crystal, system, functional, remark, core-level Mn 2p3/2 binding-energy shift (relative to Mn bonded to 8 C in gaseous Mn(MeCp)(CO)3) [eV], final-state (screening) part of the Mn 2p3/2 shift (relative to Mn bonded to 8 C in gaseous Mn(MeCp)(CO)3) [eV]
α-cristobalite SiO2(101) with 4.9 single silanols per nm², "Mn atom (in C5H5Mn; bonded to 5 C, and to 2 O of the surface) of the adsorbed product of the step O-H* + MnCp2 → O-Mn(C5H5)* + CpH, coverage 0.61 per nm²", r2SCAN ΔSCF on r2SCAN+rVV10 geometries, "not checked against measurements; the product may have lower forms; less sure, as electrons probably drifted into a level that the hole pulls down; about the mean of a spin-split line; less sure for a transition metal in a compound", 0.23, 1.12